DFT results

Task: estimate the SCAN result for CaIrAl4Si2 (P4/mmm, No. 123) ([100], [001] shear strain component = +3.6%).
Answer: density of states within about 0.2 eV of the Fermi level 0.179 states/eV per atom

Task: estimate the HISS result for CaRh3Ge2 (P6/mmm) (-1% uniaxial strain along [0001]) (remark: doubtful: differences from other cells or methods may come from unequal k-meshes, smearings or other settings).
Answer: density of states within about 0.2 eV of the Fermi level 0.266 states/eV per atom

Task: estimate the r2SCAN result for ZrBi (P213, No. 198).
Answer: density of states within about 0.2 eV of the Fermi level 0.466 states/eV per atom, shear modulus (Hill average) 47.93 GPa, Young's modulus (Hill average) 123.5 GPa, elastic constant C11 181.6 GPa, elastic constant C12 55.11 GPa and elastic constant C44 39.75 GPa

Task: estimate the MS-PBEl result for Cu7Cd (Fm-3m) (-0.75% uniaxial strain along [001]).
Answer: density of states within about 0.2 eV of the Fermi level 0.312 states/eV per atom

Task: estimate the MS0 result for NiAuAgIn2 (P3m1, No. 156) (under uniaxial strain of -3% in the [11-20] direction).
Answer: density of states within about 0.2 eV of the Fermi level 0.464 states/eV per atom

Q: What does HSE06 give for HfFe2 (Fd-3m, No. 227)?
A: The density of states within about 0.2 eV of the Fermi level is 0.317 states/eV per atom, the spin polarisation near the Fermi level is 7.50 % and the largest spin moment on one atom is 2.614 μB.

Q: What does LDA give for Au3BiSe4 (I-42m, No. 121)?
A: The density of states within about 0.2 eV of the Fermi level is 0.561 states/eV per atom.

Task: estimate the r2SCAN result for TaAl2 (P6422, No. 181) (at the lattice parameters of TaRu2).
Answer: density of states within about 0.2 eV of the Fermi level 0.579 states/eV per atom

Task: estimate the rMS-RPBEl result for ZnPbO3 (R32, No. 155).
Answer: density of states within about 0.2 eV of the Fermi level 0.249 states/eV per atom

Task: estimate the SOGGA11 result for MgYCu2 (P63/mmc, No. 194).
Answer: density of states within about 0.2 eV of the Fermi level 0.744 states/eV per atom

Q: What does rev-vdW-DF2 give for 3R-NbS2?
A: The density of states within about 0.2 eV of the Fermi level is 0.935 states/eV per atom and the mean Fermi velocity is 2.264 10⁵ m/s.

Q: What does HSE06 give for Sr2ZrTaO6 (Fm-3m) (-1% uniaxial strain along [110])?
A: The density of states within about 0.2 eV of the Fermi level is 0.176 states/eV per atom.